First-principles data

the aqueous cleavage of the In-O bond of In(OH)2(H2O)-OIn(OH)2(H2O) (a cluster model of In2O3) by HF with H3O⁺, 3 further explicit waters, etchant at 1 mol/L, its parts already together, an alternative to the lowest path found, a path on which the metal first binds the new group by LC-ωPBE-D3(BJ)/SMD//B3LYP-D4 (remark: this method missed its lab check; the metal has fewer neighbors than in many solids, so may react far more easily than its film; the metal may hold too few waters; ωB97M-V's barriers on metals are below measured ones; forms with a further bridge, which can be much lower, were left out) => free energy of activation ΔG_act (25 °C, max. rise from reactants or any prior minimum) 60.6 kJ/mol
the aqueous cleavage of the Si-O bond of Si(OSiH3)(OH)2-OSiH3 (a cluster model of SiO2) by HF, no further explicit waters, etchant at 1 mol/L, associative path by PBE0-D3(BJ)/SMD//B3LYP-D4 (remark: this method missed its lab check) => free energy of activation ΔG_act (25 °C, max. rise from reactants or any prior minimum) 102.6 kJ/mol, log10 k (Eyring, per bond, k in s⁻¹, 25 °C, 1 M etchant) -5.2
neutral In–P bond hydrolysis in In(OH)2(H2O)–PH2 (InP cluster model) in water, no further explicit waters, etchant at 1 mol/L, hydrolysis by LC-ωPBE-D3(BJ)/SMD//B3LYP-D4 (remark: this method missed its lab check; a lower path may exist; the metal has fewer neighbors than in many solids, so may react far more easily than its film; the metal may hold too few waters; ωB97M-V's barriers on metals are below measured ones) => free energy of activation ΔG_act (25 °C, max. rise from reactants or any prior minimum) 132.5 kJ/mol, log10 of the pseudo-first-order Eyring rate constant per bond in s⁻¹ at 25 °C in pure water -10.4
the aqueous cleavage of the Si-O bond of Si(OH)2F-OSiH3 (a cluster model of SiO2) by OH⁻ with N(CH3)4⁺, 3 further explicit waters, etchant at 1 mol/L, its parts already together, associative path by LC-ωPBE-D3(BJ)/SMD//B3LYP-D4 (remark: this method missed its lab check) => free energy of activation ΔG_act (25 °C, max. rise from reactants or any prior minimum) 54.1 kJ/mol, per-bond log10 TST rate (rate in s⁻¹) for 1 M preassociated etchant at T = 25 °C 3.3
neutral Sc–O bond hydrolysis in Sc(OH)2(H2O)–OSc(OH)2(H2O) (Sc2O3 cluster model) in water, hydrolysis in pure H₂O, 3 explicit waters in addition to the reactants by r²SCAN-D4/SMD//B3LYP-D4 (remark: this method missed its lab check; the metal has fewer neighbors than in many solids, so may react far more easily than its film; the metal may hold too few waters; ωB97M-V's barriers on metals are below measured ones; forms with a further bridge, which can be much lower, were left out) => free energy of activation ΔG_act (25 °C, max. rise from reactants or any prior minimum) 38.0 kJ/mol, log10 of the pseudo-first-order Eyring rate constant per bond in s⁻¹ at 25 °C in pure water 6.1
reaction SiH(SiH3)2-SiH3 + NH3 (Si-Si cleavage, aqueous, Si cluster model), explicit solvation by 3 further H2O, 1 mol dm⁻³ etchant, direct mechanism involving no adduct, as an alternative to the lowest route found by ωB97M-V/C-PCM//B3LYP-D4 (remark: this method missed its lab check; rough, as a constrained structure stands in for a saddle) => free energy of activation ΔG_act (25 °C, max. rise from reactants or any prior minimum) 160.7 kJ/mol
Si–N bond cleavage by F⁻ in the silicon nitride cluster model Si(NH2)(OH)2-NH2 in aqueous solution, 3 additional explicit water molecules, 1 M etchant, associative mechanism by ωB97M-V/SMD//B3LYP-D4 (remark: this method missed its lab check; ωB97M-V's Si-N barriers are far below those from measured etch rates) => free energy of activation ΔG_act (25 °C, max. rise from reactants or any prior minimum) 58.7 kJ/mol, log10 k (Eyring, per bond, k in s⁻¹, 25 °C, 1 M etchant) 2.5, per-bond log_10(k_TST/L mol⁻¹ s⁻¹) at 25 °C in the dilute limit 2.5
hydrolytic cleavage of Ge–H by liquid water in the GeH2(SiH3)–H cluster representing SiGe, adduct-free direct route in pure H₂O, 3 explicit waters in addition to the reactants by DLPNO-CCSD(T)/CBS//B3LYP-D4 plus ωB97M-V/SMD solvation (remark: this method missed its lab check; ωB97M-V's barriers for Ge and SiGe are far above those from measured etch rates) => free energy of activation ΔG_act (25 °C, max. rise from reactants or any prior minimum) 210.8 kJ/mol, log10 of the pseudo-first-order Eyring rate constant per bond in s⁻¹ at 25 °C in pure water -24.1
the aqueous cleavage of the Ta-O bond of TaO(OH)2-OTaO(OH)2 (a cluster model of Ta2O5) by F⁻, 3 further explicit waters, etchant at 1 mol/L, a path on which the metal first binds the new group by LC-ωPBE-D3(BJ)/SMD//B3LYP-D4 (remark: this method missed its lab check; the metal has fewer neighbors than in many solids, so may react far more easily than its film; the metal may hold too few waters; ωB97M-V's barriers on metals are below measured ones; forms with a further bridge, which can be much lower, were left out) => free energy of activation ΔG_act (25 °C, max. rise from reactants or any prior minimum) 57.4 kJ/mol, log10 k (Eyring, per bond, k in s⁻¹, 25 °C, 1 M etchant) 2.7
the aqueous cleavage of the Ge-S bond of Ge(OH)3-SGeH3 (a cluster model of sulfur-passivated germanium) by H2O2 (keeping its O-O bond), 3 further explicit waters, etchant at 1 mol/L, an alternative to the lowest path found, associative path by r²SCAN-D4/SMD//B3LYP-D4 (remark: this method missed its lab check) => free energy of activation ΔG_act (25 °C, max. rise from reactants or any prior minimum) 86.5 kJ/mol
aqueous cleavage of the Si-N bond of Si(NH2)2F-NHSiH3 (a cluster model of silicon nitride) by NH2OH (by its O), 3 additional explicit water molecules, 1 M etchant, associative mechanism by ωB97M-V/C-PCM//B3LYP-D4 (remark: this method missed its lab check; probably overstates the barrier, as another protonated group would leave first; ωB97M-V's Si-N barriers are far below those from measured etch rates) => free energy of activation ΔG_act (25 °C, max. rise from reactants or any prior minimum) 60.1 kJ/mol, log10 k (Eyring, per bond, k in s⁻¹, 25 °C, 1 M etchant) 2.3
hydrolytic cleavage of Si–H by liquid water in the Si(SiH3)(SnH3)(OH)–H cluster representing SiGeSn, associative mechanism in pure water, 3 extra explicit H2O, alternative to the lowest-energy path found by LC-ωPBE-D3(BJ)/SMD//B3LYP-D4 (remark: this method missed its lab check; a structure keeps a stray imaginary mode) => free energy of activation ΔG_act (25 °C, max. rise from reactants or any prior minimum) 113.2 kJ/mol
Si–N bond cleavage by aqueous H2F3⁻ in the silicon nitride cluster model Si(NHSiH3)3-NH2, 3 additional explicit water molecules, 1 M etchant, associative mechanism by PBE0-D3(BJ)/SMD//B3LYP-D4 (remark: this method missed its lab check; ωB97M-V's Si-N barriers are far below those from measured etch rates) => free energy of activation ΔG_act (25 °C, max. rise from reactants or any prior minimum) 31.0 kJ/mol, log10 k (Eyring, per bond, k in s⁻¹, 25 °C, 1 M etchant) 7.4
Si(NH2)2(OH)-N(SiH3)2 + H3O⁺ acid hydrolysis reaction in water (Si–N cleavage, silicon nitride cluster model), 3 additional explicit water molecules, 1 M etchant, associative mechanism by r²SCAN-D4/SMD//B3LYP-D4 (remark: this method missed its lab check; probably overstates the barrier, as another protonated group would leave first; ωB97M-V's Si-N barriers are far below those from measured etch rates) => free energy of activation ΔG_act (25 °C, max. rise from reactants or any prior minimum) 61.0 kJ/mol, log10 k (Eyring, per bond, k in s⁻¹, 25 °C, 1 M etchant) 2.1
the aqueous cleavage of the Sn-O bond of Sn(OH)3-OZn(OH)(H2O)2 (a cluster model of an oxide of In, Ga, Zn or Sn, such as IGZO or ITO) by HF with H3O⁺, 3 further explicit waters, etchant at 1 mol/L, its parts already together, a path on which the metal first binds the new group by r²SCAN-D4/SMD//B3LYP-D4 (remark: this method missed its lab check; the metal has fewer neighbors than in many solids, so may react far more easily than its film; the metal may hold too few waters; ωB97M-V's barriers on metals are below measured ones; forms with a further bridge, which can be much lower, were left out) => free energy of activation ΔG_act (25 °C, max. rise from reactants or any prior minimum) 32.0 kJ/mol, per-bond log10 TST rate (rate in s⁻¹) for 1 M preassociated etchant at T = 25 °C 7.2
aqueous cleavage of the Hf-N bond of Hf(NH2)3-NHHf(NH2)3 (a cluster model of a nitrogen-rich nitride of Hf) by H2O2 (keeping its O-O bond), 3 added explicit waters, c(etchant) = 1 mol/L, via initial addition of the new group to the metal by LC-ωPBE-D3(BJ)/SMD//B3LYP-D4 (remark: this method missed its lab check; rough, as its top isn't a saddle; the metal has fewer neighbors than in many solids, so may react far more easily than its film; the metal may hold too few waters; ωB97M-V's barriers on metals are below measured ones; forms with a further bridge, which can be much lower, were left out) => Gibbs free energy barrier at 25 °C (largest rise from the reactants or any preceding minimum, including off-path minima) 54.5 kJ/mol, log10 k (Eyring, per bond, k in s⁻¹, 25 °C, 1 M etchant) 3.2
reaction of HF with ZrF3–OZr(OH)3 (model compound for ZrO2) that cleaves the Zr–O linkage in aqueous solution, 3 added explicit waters, c(etchant) = 1 mol/L, via initial addition of the new group to the metal by PBE0-D3(BJ)/SMD//B3LYP-D4 (remark: this method missed its lab check; another path, with a much lower barrier, may be taken instead; the metal has fewer neighbors than in many solids, so may react far more easily than its film; the metal may hold too few waters; ωB97M-V's barriers on metals are below measured ones; forms with a further bridge, which can be much lower, were left out) => free energy of activation ΔG_act (25 °C, max. rise from reactants or any prior minimum) 50.0 kJ/mol, log10 k (Eyring, per bond, k in s⁻¹, 25 °C, 1 M etchant) 4.0
the aqueous cleavage of the Si-O bond of Si(OH)2-O in the ring Si(OH)2O(Si(OH)2O)2 (a cluster model of strained SiO2) by OH⁻, 3 further explicit waters, etchant at 1 mol/L, an alternative to the lowest path found, associative path by r²SCAN-D4/SMD//B3LYP-D4 (remark: this method missed its lab check) => free energy of activation ΔG_act (25 °C, max. rise from reactants or any prior minimum) 56.8 kJ/mol
wet-etch step in which aqueous H3O⁺ hydrolyzes the Si-C bond of a Si(OH)3-CH2SiH3 cluster representing SiC or SiCO, reactants plus 6 explicit H2O, etchant conc. 1 M, direct non-adduct route by ωB97M-V/SMD//B3LYP-D4 (remark: this method missed its lab check; probably too high, as the hydronium must stay beside the bond) => free energy of activation ΔG_act (25 °C, max. rise from reactants or any prior minimum) 157.3 kJ/mol, log10 k (Eyring, per bond, k in s⁻¹, 25 °C, 1 M etchant) -14.8, per-bond log_10(k_TST/L mol⁻¹ s⁻¹) at 25 °C in the dilute limit -14.8
neutral In–Sb bond hydrolysis in In(OH)2(H2O)–SbH2 (InSb cluster model) in water, hydrolysis in pure H₂O, 3 explicit waters in addition to the reactants by r²SCAN-D4/SMD//B3LYP-D4 (remark: this method missed its lab check; the metal has fewer neighbors than in many solids, so may react far more easily than its film; the metal may hold too few waters; ωB97M-V's barriers on metals are below measured ones) => free energy of activation ΔG_act (25 °C, max. rise from reactants or any prior minimum) 123.4 kJ/mol, log10 of the pseudo-first-order Eyring rate constant per bond in s⁻¹ at 25 °C in pure water -8.8
aqueous Si(OH)3-NHSi(CH3)3 + OH⁻ reaction (Si–N cleavage, SiCN cluster model), 3 additional explicit water molecules, 1 M etchant, associative mechanism by PBE0-D3(BJ)/SMD//B3LYP-D4 (remark: this method missed its lab check; ωB97M-V's Si-N barriers are far below those from measured etch rates) => free energy of activation ΔG_act (25 °C, max. rise from reactants or any prior minimum) 60.5 kJ/mol, log10 k (Eyring, per bond, k in s⁻¹, 25 °C, 1 M etchant) 2.2
the aqueous cleavage of the Ti-O bond of Ti(OH)3-OSi(OH)3 (a cluster model of a silicate of Ti) by HF with H3O⁺, 3 further explicit waters, etchant at 1 mol/L, its parts already together, a path on which the metal first binds the new group by LC-ωPBE-D3(BJ)/SMD//B3LYP-D4 (remark: this method missed its lab check; the metal has fewer neighbors than in many solids, so may react far more easily than its film; the metal may hold too few waters; ωB97M-V's barriers on metals are below measured ones; forms with a further bridge, which can be much lower, were left out) => free energy of activation ΔG_act (25 °C, max. rise from reactants or any prior minimum) 35.9 kJ/mol, per-bond log10 TST rate (rate in s⁻¹) for 1 M preassociated etchant at T = 25 °C 6.5
the aqueous cleavage of the Si-Ge bond of SiH2(OH)-GeH3 (a cluster model of SiGe) by F⁻, 3 further explicit waters, etchant at 1 mol/L, associative path by r²SCAN-D4/SMD//B3LYP-D4 (remark: this method missed its lab check; rough, as its top isn't a saddle; ωB97M-V's barriers for Ge and SiGe are far above those from measured etch rates) => free energy of activation ΔG_act (25 °C, max. rise from reactants or any prior minimum) 43.8 kJ/mol, log10 k (Eyring, per bond, k in s⁻¹, 25 °C, 1 M etchant) 5.1
the aqueous cleavage of the Zr-O bond of Zr(OH)3-OZr(OH)3 (a cluster model of ZrO2) by HF, 3 further explicit waters, etchant at 1 mol/L, an alternative to the lowest path found, a path on which the metal first binds the new group by ωB97M-V/C-PCM//B3LYP-D4 (remark: this method missed its lab check; the metal has fewer neighbors than in many solids, so may react far more easily than its film; the metal may hold too few waters; ωB97M-V's barriers on metals are below measured ones; forms with a further bridge, which can be much lower, were left out) => free energy of activation ΔG_act (25 °C, max. rise from reactants or any prior minimum) 66.2 kJ/mol